- AgIn3As2S2 (P-4m2), electrons: HSE06+SOC Seebeck coefficient at 300 K (doping 1e+18 per cm³) -177 μV/K, Seebeck coefficient at 300 K (doping 1e+19 per cm³) -57 μV/K
- ThTa2O7 (C2/m), electrons: r²SCAN+SOC Seebeck coefficient at 300 K (doping 1e+18 per cm³) -569 μV/K, Seebeck coefficient at 300 K (doping 1e+19 per cm³) -371 μV/K, Seebeck coefficient at 300 K (doping 1e+20 per cm³) -177 μV/K, Seebeck coefficient at 300 K (doping 1e+21 per cm³) -28 μV/K